Computed values

At the PET-OMat-S (machine-learned potential) level, YAgS2 (P-42_1m) shows a C44 of 31.94 GPa, a polycrystalline Poisson's ratio ν (Hill average) of 0.288, an aggregate compressional wave velocity VP of 4.639 km s⁻¹, a polycrystalline shear wave velocity of 2.533 km s⁻¹ and a Debye temperature (elastic) of 300.1 K.
At the PET-OMAD-S (machine-learned potential) level, PtPdAgB (R3m) shows a C44 of 51.18 GPa, a polycrystalline Poisson's ratio ν (Hill average) of 0.450, an aggregate compressional wave velocity VP of 3.404 km s⁻¹, a polycrystalline shear wave velocity of 1.027 km s⁻¹ and a Debye temperature (elastic) of 145.3 K.